Computed values

With PBEsol, we obtain for Mo2AsP (Imm2) an energy of formation of -0.48 eV/atom.

With LDA, we obtain for intermetallic ScPt2Zn (No. 139) (-2.25% uniaxial strain along [100], other dimensions held) a density of states within about 0.2 eV of the Fermi level of 0.283 states/eV per atom, a mean Fermi velocity of 7.461 10⁵ m/s, an energy relative to the unstrained cell of 6.764 meV/atom and a uniaxial stress, positive in tension of -6.483 GPa.

With HSE06, we obtain for Rb2KBP2 (No. 139) a computed band gap of 1.84 eV.

With N12-SX, we obtain for GaAg2BO4 (No. 82) (+1.5% biaxial strain in the (001) plane, other dimensions held) a computed smallest direct gap of 2.305 eV, an energy relative to the unstrained cell of 4.343 meV/atom and a mean in-plane stress, positive in tension of 4.519 GPa.

With vdW-DF, we obtain for intermetallic LaAuSn (No. 186) (+1% biaxial strain in the (0001) plane) (remark: doubtful: the average over energy may be far from the value at the Fermi level itself, and can even change the other way) a density of states within about 0.2 eV of the Fermi level of 0.261 states/eV per atom.

Calculations on CdZn3S2Se2 (P3m1) with PBEsol yield a mean electron mass of 0.12 m_e.

With PBEsol+D3, we obtain for SnZnCu2S3Se (No. 1) (-1% uniaxial strain along [010]) (remark: doubtful: the gap is so narrow that the bands may be crossed or inverted) a computed smallest direct gap of 0.050 eV.

Calculations on Sr3AsClBr2 (No. 123) with HSE06 yield a bulk modulus of 32 GPa.